cubic ZrFeRhGa (No. 216), -0.75% biaxial strain in the (001) plane / LDA (VWN) / D(E) averaged from about 0.2 eV below to about 0.2 eV above E_F 0.178 states/eV per atom / Fermi-surface average of v_F 2.870 10⁵ m/s
cubic CaLaAgCu (No. 216) / DFT (PBEsol) / D(E) averaged from about 0.2 eV below to about 0.2 eV above E_F 0.733 states/eV per atom / Fermi-surface average of v_F 4.269 10⁵ m/s / Hill shear modulus 22.68 GPa / E_VRH 59.66 GPa / elastic stiffness coefficient c11 78.90 GPa / elastic stiffness coefficient c12 41.16 GPa
L12 Ni₃Sn (No. 221), -1.5% biaxial strain in the (001) plane / HSE06 hybrid DFT / D(E) averaged from about 0.2 eV below to about 0.2 eV above E_F 0.363 states/eV per atom / Fermi-surface average of v_F 2.572 10⁵ m/s / strain energy 4.854 meV atom⁻¹ / average of the two in-plane principal stresses (tension taken as positive) -4.237 GPa
orthorhombic CrCo₂ (No. 71) / AM05 / D(E) averaged from about 0.2 eV below to about 0.2 eV above E_F 1.363 states/eV per atom / Fermi-surface average of v_F 2.625 10⁵ m/s / spin polarization near the Fermi level -26.95 % / largest local magnetic moment (spin contribution) 0.584 μ_B
tetragonal Zn₅InGe (No. 123) / DFT (PBEsol) / D(E) averaged from about 0.2 eV below to about 0.2 eV above E_F 0.335 states/eV per atom
rhombohedral Nb₃Mo₃SnGe (No. 146) / mBEEF / D(E) averaged from about 0.2 eV below to about 0.2 eV above E_F 0.397 states/eV per atom
cubic NbO (niobium monoxide) (No. 221), +1% uniaxial strain along [111], other dimensions held / MS2 / D(E) averaged from about 0.2 eV below to about 0.2 eV above E_F 0.360 states/eV per atom / strain energy 1.330 meV atom⁻¹ / uniaxial stress (tension positive) 4.043 GPa
rhombohedral Ni₂Ag₃ (No. 166), on the lattice of Pt2Ag3 / HSE06 hybrid DFT / D(E) averaged from about 0.2 eV below to about 0.2 eV above E_F 0.251 states/eV per atom / spin polarization near the Fermi level -5.19 % / largest local magnetic moment (spin contribution) 1.198 μ_B
4H-gold, started as P63/mmc / GAM / D(E) averaged from about 0.2 eV below to about 0.2 eV above E_F 0.289 states/eV per atom / unscreened plasma energy averaged over polarisation directions 8.607 eV / Drude ħω_p (ab-plane component) 8.631 eV / ħω_p,c 8.559 eV / direction-averaged ρλ 9.077 10⁻¹⁶ Ω m² / product of resistivity and electron mean free path in the ab plane 8.923 10⁻¹⁶ Ω m²; vs measured: Au (Fm-3m): plasma energy 9 eV, plasma energy 8.6 eV (Drude model); Au (phase not stated): plasma energy 9.03 eV (Drude parameter)
Ca2Ge4AsP3 (Pm), +2.25% shear strain between [010] and [001] / r2SCAN+rVV10 / D(E) averaged from about 0.2 eV below to about 0.2 eV above E_F 0.060 states/eV per atom / strain energy 2.263 meV atom⁻¹ / tangential stress 1.542 GPa
trigonal GeRu₂O₆ (No. 162) / HSEsol / D(E) averaged from about 0.2 eV below to about 0.2 eV above E_F 0.199 states/eV per atom / spin polarization near the Fermi level -99.93 % / largest local magnetic moment (spin contribution) 1.302 μ_B
cubic RuCuGaAl (No. 216) / HSE03 / D(E) averaged from about 0.2 eV below to about 0.2 eV above E_F 0.360 states/eV per atom / Fermi-surface average of v_F 7.907 10⁵ m/s
Nb2C (P-3m1), +0.8% biaxial strain in the (10-10) plane / AM05 / D(E) averaged from about 0.2 eV below to about 0.2 eV above E_F 0.425 states/eV per atom / Fermi-surface average of v_F 3.683 10⁵ m/s / strain energy 0.379 meV atom⁻¹ / average of the two in-plane principal stresses (tension taken as positive) 2.068 GPa
tetragonal ScTiNi₄Al₂ (No. 123) / r2SCAN+rVV10 / D(E) averaged from about 0.2 eV below to about 0.2 eV above E_F 0.622 states/eV per atom
TaNbRu (I4mm) / HISS / D(E) averaged from about 0.2 eV below to about 0.2 eV above E_F 0.466 states/eV per atom / Fermi-surface average of v_F 5.628 10⁵ m/s
cubic Zr₇In (No. 225) / HSE06 hybrid DFT / D(E) averaged from about 0.2 eV below to about 0.2 eV above E_F 1.009 states/eV per atom